Simulation summary

wurtzite MgTe (space group P63mc), substitutional molybdenum impurity at the magnesium site (Mo_Mg), 1 in 24 by r²SCAN => ΔE_sub 4.27 eV
HgAt2 (space group P42/nmc), substitutional indium impurity at the mercury site (In_Hg), 1 in 8 by SCAN+rVV10 (remark: doubtful: it includes the strain energy of another functional's geometry) => ΔE_sub -0.13 eV
Mg2ZrFeRh4 (space group P4/mmm), substitutional lithium impurity at the magnesium site (Li_Mg) (site 1 of 2), 1 in 8 by PBEsol => ΔE_sub 0.69 eV
Ta3MoS6Se2 (space group Imm2), Nb substituting for Ta (next to 4 S and 2 Se), 1 in 6 by r2SCAN+D3(BJ) => ΔE_sub -0.06 eV
Sr3MgAl8 (space group R3m), Sn substituting for Al (site 2 of 4), 1 in 32 by HSE06 => ΔE_sub -0.45 eV
MgB7 (space group Imma), substitutional tin impurity at the boron site (Sn_B) (site 5 of 5), 1 in 56 by LDA (remark: doubtful: it includes the strain energy of another functional's geometry) => ΔE_sub 6.52 eV
MgCN2 (space group P63/mmc), substitutional gold impurity at the magnesium site (Au_Mg), 1 in 18 by MACE-MPA-0 (machine-learned potential) => ΔE_sub 5.21 eV
A15 Mo3Ge (space group Pm-3n), substitutional yttrium impurity at the molybdenum site (Y_Mo), 1 in 24 by PBEsol => ΔE_sub 0.99 eV
HfCoNiGa (space group F-43m), substitutional germanium impurity at the gallium site (Ge_Ga), 1 in 8 by PBEsol => ΔE_sub 0.06 eV
Fe3Ge (space group Pm-3m), substitutional beryllium impurity at the iron site (Be_Fe), 1 in 24 by r²SCAN (remark: doubtful) => ΔE_sub 0.39 eV
HfFeCo4 (space group F-43m), substitutional nickel impurity at the cobalt site (Ni_Co), 1 in 16 by MACE-MPA-0 (machine-learned potential) => ΔE_sub -0.11 eV
wolframite-type MgMoO4, substitutional silicon impurity at the oxygen site (Si_O) (next to 1 Mg and 2 Mo), 1 in 16 by HSE06 (remark: doubtful: two programs disagree under PBEsol) => ΔE_sub 3.26 eV
ordered MgW0.5Mo0.5O3 (space group R3), substitutional calcium impurity at the magnesium site (Ca_Mg) (site 1 of 2), 1 in 8 by r²SCAN => ΔE_sub -0.85 eV
MgSiO3 post-perovskite, substitutional palladium impurity at the magnesium site (Pd_Mg), 1 in 12 by HSE06 => ΔE_sub 6.65 eV
L12 VCo3, substitutional arsenic impurity at the vanadium site (As_V), 1 in 8 by PET-OMat-S (machine-learned potential) => ΔE_sub 0.55 eV
Pd3In7 (space group Im-3m), substitutional platinum impurity at the palladium site (Pt_Pd), 1 in 12 by r²SCAN => ΔE_sub -0.25 eV
YRh4Si2 (space group P42/mnm), substitutional indium impurity at the silicon site (In_Si), 1 in 8 by r²SCAN => ΔE_sub 2.22 eV
Fe13Ge3 (space group Pm-3m), substitutional chromium impurity at the iron site (Cr_Fe) (site 2 of 4), 1 in 26 by MACE-MPA-0 (machine-learned potential) => ΔE_sub 0.33 eV
RuNi3Al4 (space group Cmmm), Au substituting for Ru, 1 in 4 by r2SCAN+SOC (remark: doubtful: it includes the strain energy of another functional's geometry) => ΔE_sub 1.26 eV
Ta2AlC MAX phase, substitutional arsenic impurity at the aluminum site (As_Al), 1 in 8 by HSE06 (remark: doubtful) => ΔE_sub 1.08 eV
NbRh (space group P4/mmm), Ag substituting for Rh, 1 in 16 by r²SCAN (remark: doubtful) => ΔE_sub 1.46 eV
Ca3ScAu4 (space group P4/mmm), substitutional gallium impurity at the gold site (Ga_Au) (14-fold site), 1 in 16 by r2SCAN+SOC (remark: doubtful: it includes the strain energy of another functional's geometry) => ΔE_sub 0.75 eV
ordered Sr0.75Ca0.25Ag (space group P4/mmm), substitutional lead impurity at the silver site (Pb_Ag), 1 in 16 by SOGGA (remark: doubtful: it includes the strain energy of another functional's geometry) => ΔE_sub -0.84 eV
Au2In (space group I4/mmm), Ni substituting for Au, 1 in 18 by r²SCAN => ΔE_sub 0.63 eV
YGaAl2N4 (space group Pm), substitutional germanium impurity at the gallium site (Ge_Ga), 1 in 4 by r2SCAN+rVV10 => ΔE_sub 2.20 eV
Zr6NbMoC8 (space group C2/m), S substituting for C (site 2 of 4), 1 in 24 by r2SCAN+SOC (remark: doubtful: it includes the strain energy of another functional's geometry) => ΔE_sub -1.02 eV
GeSiN2O (space group Pc), substitutional carbon impurity at the nitrogen site (C_N) (site 1 of 4), 1 in 16 by r2SCAN+D3(BJ)-ATM (remark: doubtful: it includes the strain energy of another functional's geometry) => ΔE_sub 3.25 eV
A15 Cr3Ge, substitutional copper impurity at the germanium site (Cu_Ge), 1 in 8 by r²SCAN => ΔE_sub 1.27 eV
Ag7In2Ga2Sn (space group Cmmm), substitutional platinum impurity at the silver site (Pt_Ag) (next to 8 Ag and 4 Sn), 1 in 14 by BEEF-vdW (remark: doubtful: it includes the strain energy of another functional's geometry) => ΔE_sub -0.33 eV
wurtzite InAs (space group P63mc), substitutional silver impurity at the indium site (Ag_In), 1 in 18 by r2SCAN+D3(BJ)-ATM (remark: doubtful) => ΔE_sub 2.21 eV
In4Al2P5As (space group Pmm2), substitutional gallium impurity at the aluminum site (Ga_Al) (site 1 of 2), 1 in 4 by r²SCAN => ΔE_sub 0.51 eV
Y3Ag3SnSe8 (space group R-3m), substitutional lead impurity at the silver site (Pb_Ag), 1 in 6 by PBEsol => ΔE_sub -0.89 eV